First-principles data

Compound & Symmetry & System & Method & Remark & Result \\
\hline
potassium gold fluoride (KAuF4) & P4/mmm, no. 123 & - & optB88-vdW & - & N(E) within ~0.2 eV of EF 0.162 states/eV per atom \\
Ti3Cu2Ga3 & P-62m & - & optB88-vdW & - & N(E) within ~0.2 eV of EF 0.792 states/eV per atom \\
hafnium vanadium selenide (HfV2Se6) & C2/m, no. 12 & with the lattice vectors of HfPt2Se6 & LDA & - & N(E) within ~0.2 eV of EF 0.697 states/eV per atom; spin polarization ratio near the Fermi energy 82.02 %; largest atomic spin magnetic moment 1.262 μ_B \\
Ba-Mg-Cd compound BaMg2Cd3 & P4/mmm, no. 123 & - & MVS & - & N(E) within ~0.2 eV of EF 0.455 states/eV per atom \\
Pd-Au-Sn compound PdAu3Sn6 & P3m1, no. 156 & -2.4% biaxial strain parallel to (0001) & PBEsol & doubtful: the average over energy may be far from the value at the Fermi level itself, and can even change the other way & N(E) within ~0.2 eV of EF 0.425 states/eV per atom \\
Sc4PtAg2Ga & R-3m & - & r2SCAN+rVV10 & - & N(E) within ~0.2 eV of EF 0.683 states/eV per atom \\
Mn-Fe-Al compound Mn2Fe3Al4 & P-3m1, no. 164 & under 8 GPa & LDA & - & N(E) within ~0.2 eV of EF 0.942 states/eV per atom; spin polarization ratio near the Fermi energy -18.02 %; largest atomic spin magnetic moment 1.321 μ_B \\
TiCoPtCu & Pmmm & at 6 GPa & PBEsol & - & N(E) within ~0.2 eV of EF 0.243 states/eV per atom; average electron speed at the Fermi level 3.447 10⁵ m/s \\